With PBEsol, we obtain for titanium at the indium position in indium gallium zinc oxide [R3m] (ordered host, defect in charge state +1) (remark: its small supercell probably lowers the symmetry) a radial distance R of the 3 nearest O atoms from Ti of 1.95 Å, a stretching force constant between titanium and each of its 3 nearest oxygen atoms of 4.5 eV/Å², a d(Ti–O) for the 4th–5th nearest O atoms of 2.07 Å, a Ti–O stretching force constant for the 4th to 5th nearest O atoms of 0.5 eV/Å², a separation between titanium and its 6th closest neighboring oxygen atom of 2.10 Å and a Ti–O stretching force constant for the 6th nearest O atom of 0.0 eV/Å².